According to HSE06, HfRuCuSi2 in I-4m2 has a V/N of 14.5 A^3/atom.

At the PBEsol level, Sc2SnSe4 in No. 12 shows a V/N of 25.7 A^3/atom.